At the r2SCAN on HSE06 geometries level, Sc on Hf's site next to Ta on Hf's site in monoclinic HfO2 (P21/c) (charge +1, spin 1/2, about C1 symmetry, nucleus: O with 2 Hf at 2.03 to 2.11 Å and 1 Sc at 2.05 Å, 2.77 Å from the atom with the most spin) (remark: in a test radical the isotropic part was over 25% off the all-electron value) shows an isotropic ¹⁷O hyperfine coupling a of -10.1 MHz and an axial ¹⁷O hyperfine coupling b (A∥ = a + 2b) of -9.59 MHz.